orthorhombic La<sub>3</sub>Pd<sub>2</sub>Sn<sub>3</sub> in Cmcm | r2SCAN, for the best-conducting or the mean polarisation (remark: above a zero of ε1 at 0.61 eV that is too damped to count) | energy of the lowest plasmon for the best-conducting or the mean polarisation 12.41 eV
hexagonal Zr<sub>5</sub>Ga<sub>4</sub> in P6<sub>3</sub>/mcm, wavelength: 1550, thickness: 10 | PBEsol, for the best-conducting or the mean polarisation (remark: above a zero of ε1 at 1.27 eV that is too damped to count) | energy of the lowest plasmon for the best-conducting or the mean polarisation 16.07 eV
tetragonal Ti<sub>2</sub>NbBi in P4/mmm | r2SCAN, for the best-conducting or the mean polarisation (remark: above a zero of ε1 at 0.57 eV that is too damped to count) | energy of the lowest plasmon for the best-conducting or the mean polarisation 17.56 eV
Y6TaO12 in R-3 | r2SCAN, for the best-conducting or the mean polarisation | energy of the lowest plasmon for the best-conducting or the mean polarisation 1.03 eV
orthorhombic Hf<sub>5</sub>Rh<sub>2</sub>In<sub>4</sub> in Pbam | r2SCAN, for the best-conducting or the mean polarisation (remark: above a zero of ε1 at 1.25 eV that is too damped to count) | energy of the lowest plasmon for the best-conducting or the mean polarisation 14.28 eV
tetragonal YCoGa<sub>3</sub>Ge in I4mm | r2SCAN, for the best-conducting or the mean polarisation (remark: above a zero of ε1 at 1.08 eV that is too damped to count) | energy of the lowest plasmon for the best-conducting or the mean polarisation 15.16 eV
tetragonal CrGa<sub>2</sub> in P4/mmm | r2SCAN, for the best-conducting or the mean polarisation (remark: above a zero of ε1 at 0.94 eV that is too damped to count) | energy of the lowest plasmon for the best-conducting or the mean polarisation 15.01 eV
filled skutterudite LaFe<sub>4</sub>As<sub>12</sub> in Im-3, wavelength: 5000, thickness: 10 | r2SCAN, for the best-conducting or the mean polarisation (remark: above a zero of ε1 at 0.16 eV that is too damped to count) | energy of the lowest plasmon for the best-conducting or the mean polarisation 18.06 eV
hexagonal Zr<sub>4</sub>InC<sub>3</sub> in P6<sub>3</sub>/mmc | r2SCAN, for the best-conducting or the mean polarisation (remark: above a zero of ε1 at 0.99 eV that is too damped to count) | energy of the lowest plasmon for the best-conducting or the mean polarisation 15.85 eV
V<sub>2</sub>GeC MAX phase | r2SCAN, for the best-conducting or the mean polarisation (remark: above a zero of ε1 at 0.53 eV that is too damped to count) | energy of the lowest plasmon for the best-conducting or the mean polarisation 19.57 eV
cubic NiGaSn in F-43m, wavelength: 555, thickness: 200 | PBEsol, for the best-conducting or the mean polarisation (remark: above a zero of ε1 at 1.61 eV that is too damped to count) | energy of the lowest plasmon for the best-conducting or the mean polarisation 14.33 eV
monoclinic Hf<sub>2</sub>Ta<sub>2</sub>C<sub>3</sub> in C2/m | r2SCAN, for the best-conducting or the mean polarisation (remark: above a zero of ε1 at 1.15 eV that is too damped to count) | energy of the lowest plasmon for the best-conducting or the mean polarisation 21.83 eV
orthorhombic YCoGa<sub>2</sub> in Cmcm, wavelength: 633, thickness: 10 | r2SCAN, for the best-conducting or the mean polarisation (remark: above a zero of ε1 at 1.55 eV that is too damped to count) | energy of the lowest plasmon for the best-conducting or the mean polarisation 14.26 eV
tetragonal TaMnPd<sub>6</sub> in P4/mmm | r2SCAN, for the best-conducting or the mean polarisation (remark: above a zero of ε1 at 0.45 eV that is too damped to count) | energy of the lowest plasmon for the best-conducting or the mean polarisation 9.23 eV
η-TiNi<sub>3</sub> | r2SCAN, for the best-conducting or the mean polarisation (remark: above a zero of ε1 at 0.25 eV that is too damped to count) | energy of the lowest plasmon for the best-conducting or the mean polarisation 10.80 eV
tetragonal CaLa<sub>2</sub>Sb<sub>2</sub> in I4/mmm | r2SCAN+rVV10, for the best-conducting or the mean polarisation (remark: above a zero of ε1 at 0.92 eV that is too damped to count) | energy of the lowest plasmon for the best-conducting or the mean polarisation 13.09 eV
monoclinic Pr<sub>3</sub>SbTe<sub>2</sub> in C2/m | r2SCAN+rVV10, for the best-conducting or the mean polarisation | energy of the lowest plasmon for the best-conducting or the mean polarisation 1.56 eV
rhombohedral HgGe<sub>2</sub>Sb<sub>2</sub> in R-3m | r2SCAN+rVV10, for the best-conducting or the mean polarisation (remark: above a zero of ε1 at 1.34 eV that is too damped to count) | energy of the lowest plasmon for the best-conducting or the mean polarisation 14.30 eV
orthorhombic NaBa<sub>2</sub>O in Cmme, wavelength: 555, thickness: 200 | PBEsol, for the best-conducting or the mean polarisation | energy of the lowest plasmon for the best-conducting or the mean polarisation 2.93 eV
Cu<sub>2</sub>MnAl Heusler alloy in Fm-3m | r2SCAN, for the best-conducting or the mean polarisation (remark: above a zero of ε1 at 2.41 eV that is too damped to count) | energy of the lowest plasmon for the best-conducting or the mean polarisation 15.17 eV
orthorhombic LaCu<sub>3</sub>Al<sub>2</sub> in Cmmm | r2SCAN, for the best-conducting or the mean polarisation (remark: above a zero of ε1 at 1.67 eV that is too damped to count) | energy of the lowest plasmon for the best-conducting or the mean polarisation 13.94 eV
NdAgZn2 in Pnma | r2SCAN, for the best-conducting or the mean polarisation (remark: above a zero of ε1 at 3.26 eV that is too damped to count) | energy of the lowest plasmon for the best-conducting or the mean polarisation 12.04 eV
NdCo₂Ge₂ in I4/mmm | r2SCAN+rVV10, for the best-conducting or the mean polarisation (remark: above a zero of ε1 at 1.64 eV that is too damped to count) | energy of the lowest plasmon for the best-conducting or the mean polarisation 16.29 eV
tetragonal TiNbN<sub>2</sub> in P4/mmm | r2SCAN, for the best-conducting or the mean polarisation | energy of the lowest plasmon for the best-conducting or the mean polarisation 3.32 eV
tetragonal Mg<sub>4</sub>Pt<sub>2</sub>GaGe in P-4m2 | r2SCAN, for the best-conducting or the mean polarisation (remark: above a zero of ε1 at 0.92 eV that is too damped to count) | energy of the lowest plasmon for the best-conducting or the mean polarisation 15.20 eV
hexagonal Y<sub>3</sub>Ge<sub>3</sub>Si<sub>2</sub> in P-62m | r2SCAN, for the best-conducting or the mean polarisation (remark: above a zero of ε1 at 0.93 eV that is too damped to count) | energy of the lowest plasmon for the best-conducting or the mean polarisation 15.72 eV
Zr5Te6 in P-3m1 | r2SCAN, for the best-conducting or the mean polarisation (remark: above a zero of ε1 at 0.76 eV that is too damped to count) | energy of the lowest plasmon for the best-conducting or the mean polarisation 17.66 eV
monoclinic Y<sub>5</sub>Se<sub>5</sub>S<sub>2</sub> in C2/m | r2SCAN+rVV10, for the best-conducting or the mean polarisation (remark: above a zero of ε1 at 1.04 eV that is too damped to count) | energy of the lowest plasmon for the best-conducting or the mean polarisation 17.72 eV
orthorhombic NbSe<sub>5</sub> in Cmcm | r2SCAN, for the best-conducting or the mean polarisation (remark: above a zero of ε1 at 2.06 eV that is too damped to count) | energy of the lowest plasmon for the best-conducting or the mean polarisation 7.59 eV
W7Mo in Im-3m | r2SCAN, for the best-conducting or the mean polarisation (remark: above a zero of ε1 at 1.46 eV that is too damped to count) | energy of the lowest plasmon for the best-conducting or the mean polarisation 15.72 eV
tetragonal Zr<sub>3</sub>Te in I-4 | r2SCAN, for the best-conducting or the mean polarisation (remark: above a zero of ε1 at 0.49 eV that is too damped to count) | energy of the lowest plasmon for the best-conducting or the mean polarisation 17.54 eV
Bi in Im-3m | r2SCAN+rVV10, for the best-conducting or the mean polarisation | energy of the lowest plasmon for the best-conducting or the mean polarisation 15.49 eV